scalar-relativistic r2SCAN predicts that a single gas-phase pair of neutral Mg and Br atoms (lowest-energy state found, zero impact parameter, as a function of c.m. collision energy) (remark: not checked against measurements) has a closest-approach distance at 1 eV of 1.752 Å, a closest-approach distance at 3 eV of 1.670 Å, a closest-approach distance at 10 eV of 1.493 Å, a closest-approach distance at 30 eV of 1.246 Å, a closest-approach distance at 100 eV of 0.931 Å and a closest-approach distance at 1000 eV of 0.4748 Å.
scalar-relativistic MP2 predicts that a single gas-phase pair of neutral Zn and Sr atoms (lowest-energy state found, zero impact parameter, as a function of c.m. collision energy) (remark: not checked against measurements; less sure, as one determinant describes the pair poorly) has a closest-approach distance at 10 eV of 1.731 Å and a closest-approach distance at 30 eV of 1.371 Å.